compound & symmetry & functional & result \\
\hline
monoclinic AmFeI$_6$ & C2/m & r2SCAN+U+rVV10 & nearest neighbours (Fe–I) 2.84 Å; nearest neighbours (Am–I) 3.00 Å \\
tetragonal Pd$_4$CaP$_3$ & P4/mmm & r²SCAN & nearest neighbours (P–P) 2.18 Å; nearest neighbours (Pd–P) 2.44 Å; nearest neighbours (Ca–P) 3.11 Å \\
Na3CeRh2S6 & C2/m & r²SCAN & nearest neighbours (Rh–S) 2.44 Å; nearest neighbours (Na–S) 2.70 Å; nearest neighbours (Ce–S) 2.77 Å \\
tetragonal Pd$_3$Mg$_2$Sc & P4/mmm & r²SCAN & nearest neighbours (Mg–Pd) 2.75 Å; nearest neighbours (Sc–Pd) 2.80 Å \\
tetragonal FeZnGeO$_4$ & P4$_1$22 & r2SCAN+U & nearest neighbours (Ge–O) 1.88 Å; nearest neighbours (Zn–O) 1.98 Å; nearest neighbours (Fe–O) 2.10 Å \\
tetragonal GaNi$_2$Mg & P4/mmm & r²SCAN & nearest neighbours (Ni–Ga) 2.46 Å; nearest neighbours (Mg–Ni) 2.65 Å \\
Tl3PbBr5 & P212121 & r2SCAN+rVV10 & nearest neighbours (Pb–Br) 2.93 Å; nearest neighbours (Tl–Br) 3.19 Å \\
monoclinic Pt$_2$Ni$_6$Fe & C2/m & r²SCAN & nearest neighbours (Ni–Ni) 2.43 Å; nearest neighbours (Fe–Ni) 2.45 Å; nearest neighbours (Ni–Pt) 2.54 Å \\
tetragonal Ni$_4$CaB$_4$ & P4$_2$/n & r²SCAN & nearest neighbours (B–B) 1.73 Å; nearest neighbours (Ni–B) 1.99 Å; nearest neighbours (Ca–B) 2.76 Å \\
tetragonal CrFeCuO$_4$ & P4$_1$22 & r2SCAN+U & nearest neighbours (Fe–O) 1.86 Å; nearest neighbours (Cr–O) 1.94 Å; nearest neighbours (Cu–O) 1.97 Å \\
orthorhombic AlCo$_2$Zr$_6$ & Immm & r²SCAN & nearest neighbours (Zr–Co) 2.53 Å; nearest neighbours (Zr–Al) 2.84 Å \\
monoclinic Np$_2$CeNa$_3$Se$_6$ & C2/m & r2SCAN+rVV10 & nearest neighbours (Np–Se) 2.95 Å; nearest neighbours (Ce–Se) 2.97 Å; nearest neighbours (Na–Se) 3.02 Å \\
SrPtZn2 & R3m & r²SCAN & nearest neighbours (Pt–Zn) 2.54 Å; nearest neighbours (Zn–Zn) 2.63 Å; nearest neighbours (Sr–Zn) 3.05 Å \\
orthorhombic Co$_2$LaCaGe$_4$ & Amm2 & r²SCAN & nearest neighbours (Co–Ge) 2.27 Å; nearest neighbours (Ca–Ge) 3.14 Å; nearest neighbours (La–Ge) 3.17 Å \\
monoclinic AlCuBr$_2$Cl$_2$ & C2 & r2SCAN+rVV10 & nearest neighbours (Al–Cl) 2.16 Å; nearest neighbours (Al–Br) 2.31 Å; nearest neighbours (Cu–Cl) 2.32 Å \\
ZnInRhO4 & Imma & r²SCAN & nearest neighbours (Zn–O) 1.96 Å; nearest neighbours (Rh–O) 2.07 Å; nearest neighbours (In–O) 2.14 Å \\
Tl2CrNpSe4 & P2/m & r2SCAN+rVV10 & nearest neighbours (Cr–Se) 2.65 Å; nearest neighbours (Np–Se) 2.83 Å; nearest neighbours (Tl–Se) 3.21 Å \\
triclinic C$_{26}$H$_{36}$N$_4$O$_8$Zn & P$\bar{1}$ & r2SCAN+rVV10 & nearest neighbours (Zn–O) 2.10 Å \\
hexagonal InTi$_4$SiC$_2$ & P$\bar{6}$m2 & r²SCAN & nearest neighbours (Ti–C) 2.10 Å; nearest neighbours (Ti–Si) 2.69 Å; nearest neighbours (Ti–In) 3.02 Å \\
rhombohedral Sc$_3$La$_2$ & R$\bar{3}$m & r²SCAN & nearest neighbours (Sc–Sc) 3.24 Å; nearest neighbours (La–Sc) 3.45 Å \\
hexagonal Fe$_{17}$Yb$_2$ & P6$_3$/mmc & r²SCAN & nearest neighbours (Fe–Fe) 2.41 Å; nearest neighbours (Yb–Fe) 2.95 Å \\
monoclinic ZrAgCl$_5$ & C2/c & r2SCAN+rVV10 & nearest neighbours (Zr–Cl) 2.40 Å; nearest neighbours (Ag–Cl) 2.48 Å \\
tetragonal SnAg$_4$Ba$_2$Sb$_3$ & P$\bar{4}$m2 & r2SCAN+rVV10 & nearest neighbours (Ag–Sb) 2.74 Å; nearest neighbours (Ag–Sn) 2.87 Å; nearest neighbours (Ba–Sb) 3.59 Å \\
trigonal LaNa$_3$P$_2$ & P$\bar{3}$m1 & r²SCAN & nearest neighbours (Na–P) 2.78 Å; nearest neighbours (Na–Na) 2.91 Å; nearest neighbours (La–P) 3.15 Å \\